Computed values

formula & space group & system & theory & ionisation energy [eV] \\
\hline
rhombohedral lithium niobite & R3m & (11$\bar{2}$0) face, d$_{slab}$ = 10.1 Å & TASK & 2.57 \\
orthorhombic ordered Hg$_{0.5}$Zn$_{0.5}$Se & Pna2$_{1}$ & (100) face, d$_{slab}$ = 7.2 Å & HLE16 & 7.16 \\
orthorhombic platinum disulphide & Pbca & sheet, 4-layer-thick film & SCAN+rVV10 & 5.49 \\
orthorhombic Pb$_{4}$SnS$_{4}$Se & Imm2 & (010) face, d$_{slab}$ = 11.8 Å & HSE06 & 4.64 \\
tetragonal AgCuTl$_{2}$Cl$_{6}$ & I4/mmm & (100) face, d$_{slab}$ = 6.9 Å & PBEsol & 6.43 \\
triclinic NaIBr$_{3}$ & P$\bar{1}$ & (100) face, d$_{slab}$ = 11.1 Å & N12-SX & 6.89 \\
monoclinic K$_{2}$PbSSe & P2$_{1}$/m & (010) face, d$_{slab}$ = 6.5 Å & MVS & 4.09 \\
tetragonal Fr$_{2}$HgF$_{2}$Cl$_{2}$ & I4/mmm & (100) face, d$_{slab}$ = 7.4 Å & HSE06 & 6.14 \\